Ga in fcc Au: grain-boundary diffusion, Σ9 (221)[1-10] symmetric tilt; RPBE (remark: the same calculation in r2SCAN missed its lab check); vacancy-mediated migration barrier of substitutional Ga on Au sites along [1-10], as an Ga–vacancy pair 0.29 eV; vacancy-mediated migration barrier of substitutional Ga on Au sites along [11-4], as an Ga–vacancy pair 0.36 eV; migration energy of the Ga interstitial or interstitialcy along [1-10] 0.33 eV; migration energy of the Ga interstitial or interstitialcy along [11-4] 0.80 eV